formula & symmetry & theory & result \\
\hline
Co$_3$Ni$_4$Pt$_2$ & C2/m & DFT (r2SCAN) & Pt-site V$_{zz}$ 1.85 ×10²¹ V/m²; (V$_{xx}$ − V$_{yy}$)/V$_{zz}$ at the Pt site 0.33 \\
Sr2RhIrIn4 & Amm2 & DFT (r2SCAN) & Ir-site V$_{zz}$ 15.6 ×10²¹ V/m²; (V$_{xx}$ − V$_{yy}$)/V$_{zz}$ at the Ir site 0.23; size of the Ir NMR quadrupolar coupling C$_Q$ 308 MHz; highest-frequency Ir NQR line 155 MHz \\
KCdIrCl$_6$ & P312 & r2SCAN+rVV10 & Ir-site V$_{zz}$ 0.74 ×10²¹ V/m²; (V$_{xx}$ − V$_{yy}$)/V$_{zz}$ at the Ir site 0.00; size of the Ir NMR quadrupolar coupling C$_Q$ 14.7 MHz; highest-frequency Ir NQR line 7.34 MHz \\
Zr$_6$MoAu & I4/mmm & DFT (r2SCAN) & Au-site V$_{zz}$ 0.87 ×10²¹ V/m²; (V$_{xx}$ − V$_{yy}$)/V$_{zz}$ at the Au site 0.00 \\
PtAuZn4 & C2/m & DFT (r2SCAN) & Pt-site V$_{zz}$ 8.73 ×10²¹ V/m²; (V$_{xx}$ − V$_{yy}$)/V$_{zz}$ at the Pt site 0.10; Au-site V$_{zz}$ 11.0 ×10²¹ V/m²; (V$_{xx}$ − V$_{yy}$)/V$_{zz}$ at the Au site 0.64; size of the Au NMR quadrupolar coupling C$_Q$ 145 MHz; highest-frequency Au NQR line 77.3 MHz \\
Sr$_2$NiIrGa$_4$ & Amm2 & DFT (r2SCAN) & Ir-site V$_{zz}$ 19.0 ×10²¹ V/m²; (V$_{xx}$ − V$_{yy}$)/V$_{zz}$ at the Ir site 0.27 \\
LaIrBr & P$\bar{3}$m1 & r2SCAN+rVV10 & Ir-site V$_{zz}$ 16.5 ×10²¹ V/m²; (V$_{xx}$ − V$_{yy}$)/V$_{zz}$ at the Ir site 0.00 \\
BaAu2Ge2 & I4/mmm & DFT (r2SCAN) & Au-site V$_{zz}$ 3.02 ×10²¹ V/m²; (V$_{xx}$ − V$_{yy}$)/V$_{zz}$ at the Au site 0.00 \\